With HSE06 on r2SCAN geometries, we obtain for an O atom (bonded to 1 In and 3 Ga; to 1 In and 2 Ga without the defect; 3.79 Å from the defect) at an O vacancy with two H 3.9 and 4.1 Å away (charge 0; as two H on metals; the missing O was bonded to 3 Ga; the metals nearest to the vacant site are Ga at 2.1 Å, Ga at 2.1 Å, Ga at 2.8 Å, Ga at 2.9 Å and Ga at 2.9 Å) in amorphous indium gallium oxide with an atomic In:Ga ratio of 1:5 (remark: such values missed their lab check; a learned potential made the glass; includes a lasting rearrangement of the glass) a quadrupole coupling C_Q of ¹⁷O of -2.54 MHz. With rev-vdW-DF2, we obtain for Zr-doped Mo(100) (one substitutional dopant, site 4.6 Å below the surface) (remark: this method missed its lab check on pure metals) a substitution energy (Zr taken from solid Zr, Mo returned to solid Mo) of 0.15 eV. Calculations on an In atom (bonded to 5 O; 2.87 Å from the defect) at two interstitial H from a split H2 (charge 0; as one H on metal and a hydroxyl; the metals nearest to either H are In at 1.8 Å, Zn at 2.3 Å, Zn at 2.4 Å, In at 2.8 Å and In at 2.8 Å) in amorphous indium zinc oxide with an atomic In:Zn ratio of 5:1 with r2SCAN meta-GGA (remark: such values missed their lab check, which had only other elements; a learned potential made the glass) yield a quadrupole coupling C_Q of ¹¹⁵In of -315 MHz and a field-gradient asymmetry η of 0.71. With RPBE on rescaled PBEsol geometries, we obtain for the close-packed A-type ledge, whose riser is a square microfacet, on the (111) face (titanium termination) of titanium nitride (TiN) (space group Fm-3m) (step one layer high on vicinal (223) (terraces 12.0 Å), unreconstructed, termination second lowest in PBEsol energy at midway chemical potentials, lowest-coordinated atom Ti with 3 neighbours, 0.33 more N atoms per period than bulk and terraces) (remark: the same calculation in r2SCAN+rVV10 missed its lab check; the unreconstructed terrace may be unstable against steps) a step formation energy per period (chemical potentials midway between the pure elements' limits) of -428 meV, a step formation energy per length (chemical potentials midway between the pure elements' limits) of -141.5 meV/Å, a step formation energy per period (Ti-rich, at pure Ti's chemical potential) of 83 meV and a step formation energy per period (N-rich, at pure N's chemical potential) of -940 meV. Calculations on a recoil event initiated on the hafnium sublattice of hafnium oxide (HfO2) (monoclinic (baddeleyite), β = 99° with a < b < c, 7-coordinated by O, N = 192, T = 0 K, recoil roughly 3° off a bond, away from that neighbour, 16° from the direction to a bonded neighbour, 68° from the c axis, 0.6 Å miss distance from the O atom 2.1 Å ahead, one trajectory, recoil energy 61.6 eV) with r2SCAN molecular dynamics yield a kinetic energy of the struck atom (at 8.2 fs) of 55.34 eV, a kinetic energy of the struck atom (at 12.42 fs) of 45.20 eV, a kinetic energy of the struck atom (at 18.38 fs) of 33.86 eV, a kinetic energy of the struck atom (at 27.21 fs) of 24.09 eV, a kinetic energy of the struck atom (at 42.11 fs) of 14.21 eV and a kinetic energy of the struck atom (at 61.87 fs) of 6.24 eV. With G0W0@ωB97X-D3(BJ)//ωB97X-D3(BJ), we obtain for gaseous Si(NHtBu)2 (name: bis(tert-butylamido)silicon) a binding energy of occupied level 7 (counted from the highest, with levels of like energy grouped) of 12.2 eV, a binding energy of occupied level 8 (counted from the highest, with levels of like energy grouped) of 13.2 eV, a binding energy of occupied level 9 (counted from the highest, with levels of like energy grouped) of 13.2 eV, a binding energy of occupied level 10 (counted from the highest, with levels of like energy grouped) of 13.5 eV, a binding energy of occupied level 11 (counted from the highest, with levels of like energy grouped) of 13.9 eV and a binding energy of occupied level 12 (counted from the highest, with levels of like energy grouped) of 14.4 eV. Calculations on a Ti atom occupying a Hf lattice site neighboring a F atom occupying an O lattice site (Ti_Hf–F_O) in HZO (HfZrO4) (space group Pc) (polar orthorhombic phase, Hf and Zr in alternate (001) planes, charge +2, spin 1/2, on the O site with 1 Hf and 2 Zr at a mean 2.11 Å, about C1 symmetry, nucleus: Ti with 6 O at 1.88 to 2.11 Å and 1 F at 2.44 Å, part of the defect, 2.1 Å from the atom with the most spin) with PBEsol on HSE06 geometries (remark: transition-metal guests' couplings missed their lab check; the orbital term is left out, and may be large) yield an axial ⁴⁷Ti hyperfine coupling b (A∥ = a + 2b) of 0.17 MHz. With LAK on r2SCAN geometries, we obtain for an H atom (neighbours Zn at 1.62 Å (which has 3 O), In at 1.80 Å (5 O); nearest O at 2.64 and 2.72 Å; H at 1.90 Å) at an O vacancy holding two H (charge 0; as two H on metals; the missing O was bonded to 2 In, 1 Ga and 1 Zn; nearest metals Zn at 2.1 Å, In at 2.2 Å, Ga at 2.3 Å, In at 2.4 Å and In at 3.3 Å) in amorphous In-Ga-Zn-O (In:Ga:Zn = 1:2:1) (remark: such values missed their lab check, which had only other elements; a learned potential made the glass) a quadrupole coupling C_Q of ²H of 0.095 MHz and a field-gradient asymmetry η of 0.15. Calculations on Bi on Ti's site in amorphous Ti47N33O20 (mean over sites) with PBEsol on r2SCAN geometries (remark: not checked against measurements; a learned potential made the glass; only 1 site gave a value; sites were chosen for an easy hop of the host's atom) yield an activation energy of the vacancy hop relative to Ti's own (barrier difference less binding) of -0.51 eV. With r2SCAN+rVV10, we obtain for ZrO2 (polar orthorhombic, No. 29) doped with Ba and Ta on 3.12% and 6.25% of the cation sites respectively (cell relaxed to zero stress, single Zr29Ta2BaO64 SQS, all units switched together via the tetragonal structure) a mean travel of the anions relative to the cations of 0.583 Å and an effective charge of an anion over its travel of -1.97 e. With r2SCAN+rVV10, we obtain for the band of the Si-O stretch of O bonded to Hf and Si (the lower in wavenumber of 2 such; one mode per cell) at the reacting site after the step O-H* + O-Hf(OH)3* → (O)2Hf(OH)2* + H2O (earlier: HfCl4 binds at O-H and loses Cl as HCl, then H2O replaces the grafted group's Cl with OH, releasing HCl (three times)) on amorphous SiO2 surface carrying 4.1 × 10¹⁴ OH/cm² (1.5 nm² supercell) (remark: not checked against measurements; one small patch, and a learned potential made the glass; the product may have lower forms) an infrared intensity (per cell, field normal to the surface) of 12 km/mol. With HSE06 on r2SCAN geometries, we obtain for an additional Ni atom in phosphosilicate glass (PSG) containing one P atom for every eight Si atoms (-1 charge state, Fermi level at the middle of the gap, averaged over supercells using the most stable site in each) (remark: not checked against measurements; the glass is a bond-switching model) a solution energy (against a free Ni atom) of -0.29 eV. Calculations on a Li atom occupying a Ga lattice site neighboring a Fe atom occupying a Ga lattice site (Li_Ga–Fe_Ga) in β-gallium oxide (charge 0, spin 5/2, on the Ga site with 4 O at a mean 1.84 Å and the Ga site with 6 O at a mean 2.00 Å, about C1 symmetry, nucleus: O with 1 Fe at 1.73 Å, 1 Ga at 1.87 Å and 1 Li at 1.96 Å, 1.73 Å from the atom with the most spin) with HSE06 hybrid DFT yield a principal ¹⁷O hyperfine value (smallest in size) of 7.17 MHz, a principal ¹⁷O hyperfine value (middle in size) of -7.26 MHz, a principal ¹⁷O hyperfine value (largest in size) of -17.1 MHz and a core-polarization part of the isotropic ¹⁷O hyperfine coupling of 3.58 MHz. With r2SCAN meta-GGA, we obtain for an O atom (bonded to 2 In and 1 Ga; 3.57 Å from the defect) at an O vacancy holding one H (charge -1; as H on metal; the missing O was bonded to 2 In, 1 Ga and 1 Zn; nearest metals Ga at 1.6 Å, In at 2.1 Å, In at 2.2 Å, Zn at 2.9 Å and Zn at 3.0 Å) in amorphous In-Ga-Zn oxide (In:Ga:Zn = 3:2:1) (remark: such values missed their lab check; a learned potential made the glass; it may ionize in a larger cell; metals trap two of the electrons, and in HSE06 such forms are almost never as stable as charge +1) a quadrupole coupling C_Q of ¹⁷O of 5.58 MHz and a field-gradient asymmetry η of 0.60. With rev-vdW-DF2, we obtain for Si in place of one Ti atom 0.8 Å below the Si/Ti-terminated TiSi(210) surface (axes b < c < a) a height of Si above the clean surface's top atoms of -0.87 Å, a displacement of Si from the lattice site of 0.50 Å, a distance from Si to the nearest Si of 2.44 Å, a distance from Si to the nearest Ti of 2.76 Å, a Bader charge of Si of -0.18 e and a largest displacement of a host atom of 0.22 Å. Calculations on a Ge atom occupying a W lattice site (Ge_W) in tungsten carbide (WC) (space group P-6m2) (element-rich limits at μ_i = μ_i(pure element) or where a vacancy formation energy reaches zero, other compounds neglected) with RPBE on r2SCAN geometries (remark: not checked against measurements) yield a solution energy (W-rich, Ge from bulk Ge) of 5.35 eV and a solution energy (C-rich, Ge from bulk Ge) of 4.95 eV.